Computed values

Compound  Space group  Case  Theory  Remark  Result
4H-SiC  P63mc  S on C's site next to a vacancy of Si, 4H polytype, charge +1, spin 3/2, on the hexagonal site of Si and the quasi-cubic site of C, about Cs symmetry, nucleus: Si with 4 C at 1.85 to 1.89 Å, 1.85 Å from the atom with the most spin, mean of 2 alike  HSE  a state with opposed spins is lower; the ground state is unsure; the isotropic part lacks core polarization  ²⁹Si A-tensor principal component of least magnitude 10.6 MHz; middle principal silicon-29 HFC value by magnitude 10.9 MHz; ²⁹Si HF tensor principal value Aii (largest in magnitude) 11.3 MHz
amorphous In-Ga oxide (In:Ga = 1:2)  -  O atom (bonded to 1 In and 2 Ga at 1.87 to 2.11 Å), defect-free, quenched sample 7  LAK on r2SCAN geometries  such values missed their lab check; a learned potential made the glass  ¹⁷O C_Q 4.77 MHz
monoclinic hafnium dioxide  -  defect pair of a niobium-for-hafnium substitution and a hafnium vacancy defect, charge -3  r²SCAN  -  Bader partial charge q on one oxygen atom lying 3.3 Å from the defect center -1.36 e; Bader partial charge q on one hafnium atom lying 3.3 Å from the defect center 2.63 e; net Bader charge of one oxygen atom located 3.5 Å from the center of the defect, for the lower-valued of 2 kinds of site there -1.35 e; net Bader charge of one oxygen atom located 3.5 Å from the center of the defect, for the higher-valued of 2 kinds of site there -1.27 e; Bader partial charge q on one hafnium atom lying 3.6 Å from the defect center 2.59 e; Bader partial charge q on one oxygen atom lying 3.9 Å from the defect center -1.35 e
reaction SiH3Cl* → SiH3* + Cl* on Si-terminated MnP-type RhSi(011) (axes b < a < c) precovered with 4.4 CH2CHCH2 per nm²  -  1.58 nm² cell  r2SCAN+rVV10//rev-vdW-DF2  not checked against measurements; an adsorbed state may be short-lived; the layer rearranges into a higher form than its reference, and a lower one may exist  surface reaction energy ΔE, each adsorbate in its own cell -0.54 eV
intermediate in the aqueous oxidation of SiH2(OH)-GeH3 (a cluster model of SiGe) by H2SO5 at the Si-Ge bond  -  3 further explicit waters, etchant at 1 mol/L, its parts already together, multistep oxidation; at this point: adduct  ωB97M-V/SMD//B3LYP-D4  -  Wiberg bond index of the Si–Ge bond to the leaving group 0.96; IAO charge on the central Si atom 0.84 e; IAO partial charge of the leaving germanium atom 0.18 e
bare WC(0001), ending in W  -  ordered monolayer of the carboxylic acid C9H18O2 (R-COOH → RCOO* + ½ H2, R = octyl), 5.47 molecules per nm², 2 per cell  optB88-vdW on rev-vdW-DF2 geometries  this kind of calculation missed its lab check; such changes were mostly too negative; noisy by about 0.05 eV  ΔΦ -2.00 eV
Si2H6 adsorbate on a clean bixbyite In2O3(111) slab  -  coverage 0.56 per nm², intact  r2SCAN+rVV10  at best metastable, as a reacted form is lower in r2SCAN+rVV10  adsorption-induced deformation energy of the surface 0.03 eV; adsorbate contribution to the deformation energy 0.12 eV; ΔE_int of the deformed adsorbate and slab -0.86 eV; nonlocal vdW term of the adsorption energy -0.29 eV
AlP (F-43m) with Si on 1.56% of the P sites (3.8×10²⁰ cm⁻³)  -  periodic array of neutral dopants, at the undoped r2SCAN lattice, site symmetry -43m, no spin-orbit coupling  LAK on r2SCAN geometries  not checked against measurements; another form is close in energy, and other methods may prefer it; its carriers are neither clearly free nor bound  conduction-band shift ΔEc relative to the undoped crystal, aligned at the host cores 0.015 eV; remaining spectral weight at the bottom of the conduction band 100 %; percentage contribution of silicon to the conduction band minimum (CBM) 0.5 %; minority-minus-majority spin splitting of the conduction band minimum (CBM) 0.003 eV
H_ad–Ni_W complex, free-standing 2H-phase WSe2 single layer  -  -  HSE  the spin is unsure; may be a broken-symmetry spin state; such sites, shapes and spins missed their lab check  total magnetic moment (spin only) in charge state +1 0.0 μB
uncovered (111) face of iridium  -  C atom (bonded to 3 H and N; one of 10 alike) of intact adsorbed Ta(NMe2)5, coverage 0.98 per nm²  PBEsol ΔSCF on r2SCAN+rVV10 geometries  not checked against measurements; partly dissociated, with a bond stretched by over 18%; the hole is probably overscreened in this small cell; a charge-transfer final state, so the main line may lie higher  C 1s XPS chemical shift vs. C bonded to 3 H and N in gas-phase Ta[N(CH3)2]5 (adsorbate-free surface work function added) 0.61 eV
aqueous cleavage of the Si-H bond of SiH(CH3)2-H (a cluster model of hydrogen-rich SiC or SiCO) by HF  -  3 further explicit waters, etchant at 1 mol/L, direct path with no adduct  DLPNO-CCSD(T)/CBS//B3LYP-D4 plus ωB97M-V/SMD solvation  this method missed its lab check  Δ‡G at 25 °C (greatest increase from the reactants or any preceding local minimum) 120.7 kJ mol⁻¹; common logarithm of the transition-state theory (TST) rate per bond per second in 1 molar etchant at 25 °C -8.4
bulk solid phase of YF3  Pnma  etch reaction YF3(s) + 2 CH3OH(g) → YF(OCH3)2(g) + 2 HF(g)  r2SCAN+rVV10  -  overall energy of reaction per atom etched 5.97 eV
(101)-oriented alpha-cristobalite SiO2 with 4.9 Q3 Si-OH surface sites per nm²  -  those unreacted O-H bonds that were held in place (4 per cell) around the step O-HfCl3* + H2O2 → O-HfCl2(OOH)* + HCl (earlier: HfCl4 binds at O-H and loses Cl as HCl), 1.6 nm² cell  finite-field PBEsol  not checked against measurements; each bond is taken as a local mode  summed IR stretch intensity (before the step, E ⊥ surface) 161 km/mol
S vacancy with added H near the interface of amorphous HfO2 on monolayer WS2  -  1.5 Å into the monolayer WS2 from interface 1  HSE06+D3(BJ)  one site in one model; the passivant doesn't stay bonded at the defect; its depth differs with its charge; not checked against measurements  binding energy (positive if bound) relative to interstitial H 0.4 Å into the monolayer WS2 (Fermi level at the VBM of monolayer WS2) 0.12 eV; binding energy (positive if bound) relative to interstitial H 0.4 Å into the monolayer WS2 (Fermi level at mid-gap of monolayer WS2) 0.12 eV; binding energy (positive if bound) relative to interstitial H 0.4 Å into the monolayer WS2 (Fermi level at the CBM of monolayer WS2) 0.44 eV
a shorted capacitor of polar (Pca21) Hf0.5Zr0.5O2 (001) between Ta-ended TaN(111) electrodes  -  8 cation planes thick, ordered alloy, rock-salt TaN strained to fit the film, abrupt single-domain model, polarization counted from cubic fluorite, with 1 O added for each outermost cation at its top interface, polarized away from the top interface  LDA on r2SCAN+rVV10 geometries  not checked against measurements; an electrode reconstructed in the reference capacitor; includes any change in the interface's reconstruction  uncorrected oxygen incorporation energy at the stoichiometric interface with respect to O2 at 0 K -5.35 eV per O added
Si42C10O64 model of amorphous silicon oxycarbide containing 9 at.% carbon and no hydrogen  -  reaction Si-O + HBr → Si-Br + H-O of one molecule with one Si-O bond, at one 1.65 Å bond picked for a low transition state, with the attacked Si bonded to 3 O and 1 C, and the leaving O to 2 Si at an angle of 92° to the bond  rev-vdW-DF2 on r2SCAN+rVV10 geometries  the same calculation in r2SCAN+rVV10 missed its lab check on reaction energies; the glass is a bond-switching model  ΔE_rxn (vs. free molecule + empty glass, negative = favourable) -0.26 eV
RhAl  Pm-3m  V on Al's site  r²SCAN  -  Bader charge on V 1.12 e; V magnetic moment 1.82 μB; relaxation volume 2.2 Å^3; shortest V-Rh interatomic distance 2.62 Å; shortest V-Al interatomic distance 2.95 Å
isolated Mo adatom on monolayer WS2 under 1.5% biaxial tensile strain  -  -  HSE06+D3(BJ)//r2SCAN+rVV10  the same calculation in r2SCAN+rVV10 missed its lab check on metal adatoms; the adatom is metastable, as it's lower once it enters or rearranges the surface; functionals disagree on its spin  ΔE_ads from the free atom (negative = exothermic) -1.065 eV
the aqueous cleavage of the Si-Ge bond of SiH2(GeH3)-GeH3 (a cluster model of SiGe) by HF2⁻  -  1 further explicit water, etchant at 1 mol/L, associative path  DLPNO-CCSD(T)/CBS//B3LYP-D4 plus ωB97M-V/SMD solvation  this method missed its lab check; a lower path may exist; with so few waters the barrier may be far off; ωB97M-V's barriers for Ge and SiGe are far above those from measured etch rates  Δ‡G at 25 °C (greatest increase from the reactants or any preceding local minimum) 106.2 kJ mol⁻¹; common logarithm of the transition-state theory (TST) rate per bond per second in 1 molar etchant at 25 °C -5.8
Mo substituting for Al at the Σ5 (310)[001] symmetric tilt grain boundary in CsCl-type IrAl  -  one solute atom per 0.85 nm²  r²SCAN  not checked against measurements  ΔE_seg for the lowest-energy segregation site, bulk IrAl substitutional reference (negative = attractive) -1.83 eV
w-aluminum nitride  -  defect pair of a calcium-for-aluminum substitution and a germanium-for-aluminum substitution, charge +1, spin 1/2, about C1 symmetry, nucleus: N with 4 Al at 1.86 to 1.91 Å, 2.79 Å from the atom with the most spin  DD-PBE0 on HSE06 geometries  -  ¹⁴N Fermi contact hyperfine constant 3.59 MHz; dipolar hyperfine coupling T of ¹⁴N (A∥ = A_iso + 2T) 3.22 MHz; e²Qq/h (¹⁴N) 0.11 MHz; N↑ − N↓ in the atom's Voronoi cell 0.056 electrons
amorphous InGaZnO_x (In/Ga/Zn molar ratio 1/3/6)  -  Ga atom (bonded to 4 O; 3.95 Å from the defect) at interstitial H (charge -1; as H on metal; nearest metals Zn at 1.7 Å, Ga at 1.9 Å, Zn at 2.1 Å, Ga at 2.4 Å and Zn at 2.9 Å)  LAK on r2SCAN geometries  such values missed their lab check; a learned potential made the glass; usually not the lowest form at this charge  ⁷¹Ga C_Q 16.8 MHz
bare a-InGaZnO4 modified by 2:1 Br-for-O replacement (0.9/nm²)  -  recoil ejection of ZnBr from the surface, kick along the outward normal to the group ZnBr as a whole with ligands that it shared with its neighbours, which has 2 Zn-O, 1 Zn-Br and 1 Br-Zn bonds to the surface and whose Zn lies 1.53 Å below the highest atom, 1.16 nm² cell at 0 K  r2SCAN+rVV10 on r2SCAN geometries  not checked against measurements; a learned potential made the glass  unrelaxed removal energy of neutral ZnBr (all atoms fixed) 6.91 eV
the gas-phase oxygen transfer RhH(CO)3 + N2O → RhH(O)(CO)3 + N2  -  -  ωB97X-D3(BJ)  a species has a lower, rearranged form  ΔS_rxn at 298 K and 1 bar 2.7 J/(mol K); zero-point energy correction to the reaction enthalpy -6.3 kJ mol⁻¹
amorphous In-Zn-O with In:Zn = 1:5  -  In atom (bonded to 5 O; 2.50 Å from the defect) at interstitial H (charge +1; as a hydroxyl; nearest metals In at 2.5 Å, Zn at 2.5 Å, Zn at 2.6 Å, Zn at 2.8 Å and Zn at 2.8 Å)  r²SCAN  not checked against measurements; a learned potential made the glass; includes a lasting rearrangement of the glass; without the cell's charged background, about 0.2 eV higher per unit of positive charge; with the core hole its sign may differ  initial-state In 1s core-level shift (CLS) from the mean In binding energy in the defect-free film 0.35 eV; In 1s binding energy shift without final-state effects, relative to the same atom in the absence of the defect 0.32 eV
cubic gallium(III) phosphide  -  platinum-for-gallium substitution, net spin 1 μB at charge -2 and 0 μB at charge -3  DD-r2SCAN  such values missed their lab check  E(q = -2, Req of q = -3) − E(q = -2, Req of q = -2) 0.19 eV; S (q = -2, from the q = -3 geometry) 11; effective vibrational energy ħΩ of the charge -2 state along the -2/-3 configuration coordinate 16 meV; E(q = -3, Req of q = -2) − E(q = -3, Req of q = -3) 0.17 eV; S (q = -3, from the q = -2 geometry) 10; effective vibrational energy ħΩ of the charge -3 state along the -2/-3 configuration coordinate 15 meV
cubic zinc(II) selenide  -  defect pair of a lithium-for-zinc substitution and a selenium vacancy defect, charge +1, atom: Zn with 3 Se at 2.37 to 2.38 Å, 3.1 Å from the defect  r²SCAN  -  ground-state Bader charge of Zn 0.76 e; Δq_Bader(Zn) relative to the pristine bulk -0.04 e
clean (110) facet of RuAl  -  ordered monolayer of the thiol C12H23F3S (R-SH → RS* + ½ H2, R = 12,12,12-trifluorododecyl)  BEEF-vdW on rev-vdW-DF2 geometries  this kind of calculation missed its lab check; r2SCAN+rVV10's magnetism here may be an artefact  packing density with the lower energy per molecule (3.19 vs. 3.99) 3.99 molecules/nm²
reaction Rh(MeCp)(chd)* → Rh(MeCp)* + chd* on Rh(211) precovered with 7.9 O per nm²  -  1.78 nm² cell, chd: 1,3-cyclohexadiene  r2SCAN+rVV10//rev-vdW-DF2  the same calculation in rev-vdW-DF2 missed its lab check on clean surfaces' barriers; the barrier may be too high, as the path starts above the reactants' lowest state; the surface itself rearranges; the layer rearranges into a higher form than its reference, and a lower one may exist; the slab's lower magnetic state isn't used; it binds differently on the clean surface; the clean surface's value is doubtful  ΔEa,app (covered − clean), with gas-phase reference states 2.65 eV
reaction Ru(PhEt)(chd)* + O* → Ru(cyclo[CH2CHCHCHCHCH])(PhEt)* + OH* on Ru(10-11)  -  PhEt: ethylbenzene, chd: 1,3-cyclohexadiene  harmonic transition-state theory on RPBE//rev-vdW-DF2  an adsorbed state has a lower form, perhaps behind a barrier; a lower path, on which other bonds change too, may exist  log₁₀(k1/s⁻¹), forward step, per site with θ = 1 for each adsorbed reactant, T = 200 °C -8.7; log₁₀(k1/s⁻¹), forward step, per site with θ = 1 for each adsorbed reactant, T = 300 °C -4.8; log₁₀(k1/s⁻¹), forward step, per site with θ = 1 for each adsorbed reactant, T = 400 °C -2.1
reconstructed, initially bare β-Si3N4(0001) surface with 0.7 HF/nm² adsorbed  -  1.50 nm² cell  r2SCAN+rVV10  -  total number of ruptured back bonds in the cell 0
the gas-phase abstraction Cu(dmap)2 + CH3 → Cu(CH3N(CH3)CH2C(CH3)O)(dmap) + CH4  -  dmap: 1-dimethylamino-2-propoxide  r2SCAN-D4//ωB97X-D3(BJ)  the same calculation in ωB97M-V missed its lab check on transition metals' reaction enthalpies  heat of reaction ΔH at 298 K -120.9 kJ mol⁻¹